DFT results

Within PBEsol, Ti diffusion along the coincidence interface of Mo(110) with Si-terminated 3C-SiC(111) (matched at 6:5 surface cells, rotated by 19.5°, SiC strained by 2.3% and 0.2%) (remark: the same calculation in r2SCAN missed its lab check; an idealized interface) is found to have a segregation energy from its most stable site in bulk Mo (negative if bound) of -0.12 eV.

Within r²SCAN+rVV10, a C atom (in a molecule with no bond to the surface; bonded to 3 H and Si; C-Si 1.86 Å; one of 3 alike) of intact adsorbed SiMe4 on bare non-crystalline InGaZnO4 (coverage 0.86 per nm²) (remark: one small patch, and a learned potential made the glass) is found to have a bond length C-H of 1.09 Å and a height above the adsorbate-free surface's top heavy atom of 3.6 Å.

Within optB88-vdW//rev-vdW-DF2, the reaction Sc(N(CH3)2)3* → Sc(CH3NCH2)(N(CH3)2)2* + H* on Al/Sc-terminated Al3Sc(111) precovered with 10.3 H per nm² (2.03 nm² cell) (remark: the same calculation in rev-vdW-DF2 missed its lab check on clean surfaces' barriers; the surface itself rearranges) is found to have an activation barrier from the adsorbed reactant of 1.12 eV.

the fourth transition state in the aqueous cleavage of the Si-N bond of Si(OH)F2-NHSiH3 (a cluster model of silicon nitride) by HF2⁻ with NH4⁺ (3 further explicit waters, etchant at 1 mol/L, its parts already together, associative path; at this point: Si-N breaks and H transfer) was studied in B3LYP-D4/C-PCM, where its Si-N distance (bond to the leaving group) equals 2.908 Å and its magnitude of the imaginary frequency equals 82 cm-1.

Cleavage along the (10-10) plane of TiB2 in P6/mmm (AlB2-type structure) was studied in r²SCAN (remark: this method missed its lab check; r2SCAN probably overstates the clean faces' magnetism; leaves out plastic flow and lattice trapping), where its Griffith mode-I fracture toughness (lowest over the crack front's directions) equals 2.31 MPa m^0.5 and its Griffith mode-I fracture toughness (highest over the crack front's directions) equals 2.40 MPa m^0.5.

Se substituting for P at the In core of a 30° Shockley partial in InP in F-43m (Burgers vector 1/6⟨112⟩, line along ⟨110⟩, glide plane (111), core structure: glide set, with its core atoms paired along the line, one defect per 16.7 Å of line) was studied in HSE06 on r²SCAN geometries (remark: not checked against measurements), where its most stable charge state (at the core, Fermi level 65% of the way up the gap) equals 1 e and its most stable charge state (in the bulk, Fermi level 65% of the way up the gap) equals 1 e.

The Si_Hf–V_O complex in hafnon (HfSiO4) (charge +1, spin 1/2, about Cs symmetry, nucleus: O with 1 Si at 1.63 Å and 2 Hf at 2.09 to 2.31 Å, 3.27 Å from the atom with the most spin, mean of 2 alike) was studied in DD-PBE0 on HSE06 geometries (remark: this charge is never the stable one; the sign means little, as η is near 1), where its quadrupole coupling eQVzz/h of ¹⁷O equals -2.93 MHz.

Within ωB97M-V//ωB97X-D3(BJ) (ωB97X-V for some structures), the gas-phase formation of Ni(SiCl3)Cl and HCl from NiCl2 and SiHCl3 by silylation is found to have a Eckart tunneling factor at the highest transition state (100 °C, singlet path) of 1, a Eckart tunneling factor at the highest transition state (200 °C, singlet path) of 1, a Eckart tunneling factor at the highest transition state (300 °C, singlet path) of 1 and a Eckart tunneling factor at the highest transition state (400 °C, singlet path) of 1.